Computed values

Task: estimate the r2SCAN meta-GGA result for Ba at the Ga position in CuAu-ordered Ga₀.₅Al₀.₅As (P4̄m2) (chemically ordered alloy).
Answer: nearest-neighbor Ba-As distance (charge state 0) 2.96 Å, Ba displacement from the ideal lattice site, charge state 0 0.86 Å, nearest-neighbor Ba-As distance (charge state -1) 2.99 Å and Ba displacement from the ideal lattice site, charge state -1 0.67 Å